{"compound": "bare (0001) face of ruthenium", "system": "reaction C5HF6O2* + H2 → Hhfac + H* at a full inhibitor layer of hexafluoroacetylacetone (enol) (bound by Hhfac → C5HO2F6* + ½ H2; 2.5 per nm²), 1.57 nm² cell", "method": "r²SCAN+rVV10", "remark": "this method missed its lab check on layers' densities and losses; the adsorbed molecule has a nearly broken bond", "activation barrier (from the adsorbed state) [eV]": 0.44}
{"compound": "gaseous Si2Br6", "system": "name: hexabromodisilane", "method": "r²SCAN-D4//ωB97X-D3(BJ)", "remark": "not checked against measurements", "vertical electron affinity [eV]": 0.34, "adiabatic electron affinity [eV]": 1.70, "anion vertical detachment energy [eV]": 2.89}
{"compound": "wurtzite Al0.67Sc0.33N with Ti on 12.5% of the cation sites and compensating vacancies on 4.17% of the cation sites", "system": "stress-free, one quasi-random Al24Sc16Ti6N48 cell", "method": "HSE06 hybrid DFT", "longitudinal sound speed along c at open circuit [km/s]": 7.82}
{"compound": "gas-phase reaction CH3C(O)CHO → OCHCO + CH3", "method": "r²SCAN+rVV10//PBE0-D3(BJ)", "remark": "not checked against measurements", "reaction enthalpy at 298 K [kJ/mol]": 303.8}
{"compound": "O-site F dopant in a-InGaZnO₄", "system": "at an O site originally bonded to Zn at 1.97 Å, In at 2.06 Å, In at 2.20 Å, In at 2.21 Å", "method": "HISS", "remark": "a learned potential made the glass; not checked against measurements; one site in one model; the ion has left its site, so it's more like an interstitial near a neutral vacancy", "transition level below conduction band (+1/-1) [eV]": 0.34}
{"compound": "silanol-terminated SiO₂(101) in the α-cristobalite structure, αOH = 4.9 OH/nm² (single silanols only)", "system": "reaction O-WF5* + NH3 → O-WF4(NH2)* + HF (co-reactant's ligand exchange; following O-H* + WF6 → O-WF5* + HF; the grafted W is bonded to one O of the surface), 1.63 nm² cell", "method": "transition-state theory on ωB97M-V//r²SCAN+rVV10", "remark": "r2SCAN+rVV10 missed its lab check on barriers; a higher saddle may lie on the way; a lower path may exist; the products lie above the transition state", "log10 of the rate constant of crossing the barrier in s⁻¹ (from the adsorbed state, 300 °C)": 2.2, "log10 of the rate constant of crossing the barrier in s⁻¹ (from the adsorbed state, 400 °C)": 3.8}
{"compound": "palladosilicide (Pd₂Si)", "system": "r2SCAN structure", "method": "r²SCAN + Boltzmann transport with a constant mean free path", "remark": "not checked against measurements", "transverse orbital magnetoresistance Δρ/ρ (averaged over three axes, with field times mean free path at 100 T nm) [%]": 1.9, "transverse orbital magnetoresistance Δρ/ρ (averaged over three axes, with field times mean free path at 1000 T nm) [%]": 50, "longitudinal orbital magnetoresistance Δρ/ρ (averaged over three axes, with field times mean free path at 100 T nm) [%]": 0.56, "longitudinal orbital magnetoresistance Δρ/ρ (averaged over three axes, with field times mean free path at 1000 T nm) [%]": 12}
{"compound": "clean RuAl(110) surface after uptake of 8.0 Br atoms/nm²", "system": "1.00 nm² cell", "method": "r²SCAN+rVV10", "remark": "r2SCAN+rVV10's magnetism here may be an artefact", "mean Bader charge before the modification (surface Al bonded to 1 Br of the added atoms) [e]": 1.72, "mean Bader charge after the modification (surface Al bonded to 1 Br of the added atoms) [e]": 2.08, "mean length of the intact back bonds to Ru before the modification (surface Al bonded to 1 Br of the added atoms) [Å]": 2.574, "mean length of the intact back bonds to Ru after the modification (surface Al bonded to 1 Br of the added atoms) [Å]": 2.552}